First-principles data

an extra Rh atom in amorphous Y2Si2O7, mean over cells' lowest sites by r²SCAN (remark: not checked against measurements; a learned potential made the glass) -> charge-state transition level (3+/2+) referenced to the VBM 0.89 eV, charge-state transition level (2+/+) referenced to the VBM 1.89 eV, charge-state transition level (+/-) referenced to the VBM 2.85 eV
alpha-quartz SiO2 (space group P3221), Mg on Si's site next to P on Si's site, net spin 0 μB at charge +1 and 1 μB at charge 0, in a metastable form at charge 0 by HISS (remark: it has rearranged away from the named sites; this method missed its lab check) -> charge-state transition level (+/0) referenced to the VBM 1.90 eV, charge-state transition level (+/0) under the CBM 7.07 eV
o-hafnium dioxide (space group Pca2_1, orthorhombic), point defect C_O, O site type: 4 × Hf at mean 2.18 Å, spin polarization 0 μB at q = +6 and 1 μB at q = +5, metastable minimum used for q = +6 by HISS (remark: it has rearranged away from the named sites; one charge is never the lowest (negative U); an unsure charge correction; a lower structure may be missing; this method missed its lab check) -> charge-state transition level (6+/5+) referenced to the VBM 2.42 eV, charge-state transition level (6+/5+) under the CBM 4.55 eV
substitutional W on the Hf site adjacent to a S vacancy in freestanding single-layer 1T-HfS2 by r2SCAN+rVV10 (remark: such values missed their lab check) -> charge-state transition level (2+/+) referenced to the VBM 0.48 eV, charge-state transition level (2+/+) under the CBM 1.15 eV, vacuum-aligned ε(+2/+1) -6.23 eV, charge-state transition level (+/0) referenced to the VBM 1.30 eV, charge-state transition level (+/0) under the CBM 0.32 eV, vacuum-aligned ε(+1/0) -5.40 eV
AlInP2 (space group P-4m2, tetragonal), point defect Ru_In by HSE06 (remark: less sure for a partly filled d or f shell) -> charge-state transition level (+/0) referenced to the VBM 0.81 eV, charge-state transition level (+/0) under the CBM 1.45 eV, charge-state transition level (0/-) referenced to the VBM 1.43 eV, charge-state transition level (0/-) under the CBM 0.84 eV
luzonite AlAs4Ga3 (space group P-43m, cubic), point defect N_i, alloy with an ordered atomic arrangement by HSE06 (remark: a lower state may be missing; this method missed its lab check) -> charge-state transition level (0/-) referenced to the VBM 0.81 eV, charge-state transition level (0/-) under the CBM 0.86 eV
Se on S's site in free-standing monolayer GeS (puckered) by dielectric-dependent range-separated hybrid r2SCAN (remark: the defect holds the carrier little better than the perfect sheet does; an unsure charge correction; such values missed their lab check) -> charge-state transition level (2+/+) referenced to the VBM -0.40 eV, charge-state transition level (2+/+) under the CBM 3.86 eV, vacuum-aligned ε(+2/+1) -6.54 eV, charge-state transition level (0/2-) referenced to the VBM 3.27 eV, charge-state transition level (0/2-) under the CBM 0.19 eV, vacuum-aligned ε(0/-2) -2.87 eV
Ni on P's site in free-standing monolayer phosphorene by dielectric-dependent range-separated hybrid r2SCAN (remark: such values missed their lab check) -> charge-state transition level (0/-) referenced to the VBM 1.31 eV, charge-state transition level (0/-) under the CBM 0.84 eV, vacuum-aligned ε(0/-1) -4.45 eV